First-principles data

## ScCu2 in I4/mmm
DFT (r2SCAN) results
room-temperature resistivity: 13 micro-ohm cm

## titanium(IV) sulfide in I4₁/amd
DFT (PBEsol) results
G_H: 45.37 GPa
Young's modulus (Voigt–Reuss–Hill average): 108.1 GPa
stiffness matrix element C11: 219.8 GPa
stiffness matrix element C12: 30.61 GPa
stiffness matrix element C13: 15.21 GPa
stiffness matrix element C33: 60.94 GPa

## HfSiC₂ in P3m1, on the lattice of TiSiC2
DFT (PBEsol) results
calculated direct gap E_g,dir: 1.263 eV

## BeZnS₂ in P3m1, +3% uniaxial strain along [0001]
PET-OMAD-S (machine-learned potential) results
strain energy per atom: 7.775 meV/atom
uniaxial stress σ (positive in tension): 4.914 GPa